Lu substituting for Y (5-fold site) in Y5Ir3 (Cc) (1 in 20) was studied in hybrid DFT (HSE06), where its ΔE_sub equals -0.10 eV. Within DFT (r2SCAN), Zr substituting for Ta in C15 TaV2 (Fd-3m) (1 in 8) is found to have a ΔE_sub of 0.79 eV. Within r2SCAN+rVV10, a zinc dopant on a palladium site (Zn_Pd) (next to 2 Au and 10 Pd) in Au1 Pd7 (Fm3̄m, #225) (1 in every 28 substituted) is found to have a ΔE_sub of -1.45 eV. A bismuth dopant on a selenium site (Bi_Se) (site 2 of 2) in ordered Cd₀.₅Zn₀.₅Se₀.₅Te₀.₅ (I2₁2₁2₁, #24) (1 in every 8 substituted) was studied in DFT (LDA) (remark: doubtful: it includes the strain energy of another functional's geometry), where its ΔE_sub equals 2.10 eV. A germanium dopant on an arsenic site (Ge_As) in As2 Ba1 Cu6 (P4/mmm, #123) (1 in every 8 substituted) was studied in DFT (r2SCAN), where its ΔE_sub equals 0.88 eV. A silver dopant on a sodium site (Ag_Na) in ordered KNaSe₀.₅Te₀.₅ (P4mm, #99) (1 in every 8 substituted) was studied in DFT (LDA) (remark: doubtful: it includes the strain energy of another functional's geometry), where its ΔE_sub equals 1.37 eV. A sulfur dopant on an oxygen site (S_O) in O1 P1 Sc1 Sr1 (Pmc2₁, #26) (1 in every 8 substituted) was studied in r2SCAN+D3(BJ), where its ΔE_sub equals 2.83 eV. Within hybrid DFT (HSE06), an oxygen dopant on a nitrogen site (O_N) (next to 3 Nb and 3 Ta) in C1 N2 Nb2 Ta1 (P6̄m2, #187) (1 in every 16 substituted) is found to have a ΔE_sub of -0.86 eV. A gallium dopant on a lead site (Ga_Pb) in zero-dimensional perovskite Cs₄PbBr₆ (1 in every 4 substituted) was studied in DFT (LDA) (remark: doubtful: it includes the strain energy of another functional's geometry), where its ΔE_sub equals 1.08 eV. Within PET-OMAD-S (machine-learned potential), a platinum dopant on a copper site (Pt_Cu) (next to 4 Al, 1 Cu and 3 Ni) in Al2 Cu3 Ni3 (R3m, #160) (1 in every 12 substituted) is found to have a ΔE_sub of -0.85 eV. Within r2SCAN+D4, P substituting for S in Cu2Al2STe3 (C2) (1 in 4) (remark: doubtful: it includes the strain energy of another functional's geometry) is found to have a ΔE_sub of 1.51 eV. Cd substituting for In (9-fold site) in AgIn5 (I4/mcm) (1 in 20) was studied in DFT (r2SCAN), where its ΔE_sub equals -0.06 eV.